1. Rb₂HgNpBr₆ in R-3, No. 148: r²SCAN+rVV10 absolute local spin moment on Np including SOC 2.85 Bohr magnetons
2. Ca₂Pt₂Cu in C2/c, No. 15: DFT (r2SCAN) reflectance (λ = 450 nm) 45 %, reflectance (λ = 550 nm) 44 %, reflectance (λ = 633 nm) 46 %, reflectance (λ = 650 nm) 46 %
3. KPb₂Br₅ in I4/mcm, No. 140: r²SCAN+rVV10 bromine 4p band centre (filled states only, valence band top at zero) -1.43 eV
4. C₁₃H₁₂CrO₅ in P-1, No. 2: r²SCAN+rVV10 shifted to the HSE06 gap photon energy hν at the 1 per micron onset of direct absorption 4.20 eV, theoretical blueshift of the absorption onset from the bandgap 0.01 eV, photon energy hν at the 10 per micron onset of direct absorption 4.25 eV, direct absorption coefficient at 589 nm 0.00 per μm, η_max of an ideal 0.5 μm thick solar cell (direct transitions only) 0.0 %